Simulation summary

rutile GeO2 (P4_2/mnm), Ge-site Ni (Ni_Ge), charge -2, spin 1, about D2h symmetry, nucleus: Ni with 6 O at 1.99 to 2.01 Å, part of the defect and with the most spin by r²SCAN on HSE06 geometries (remark: transition-metal guests' couplings missed their lab check; the orbital term is left out, and may be large) -> b(⁶¹Ni) (A∥ = a_iso + 2b) -2.57 MHz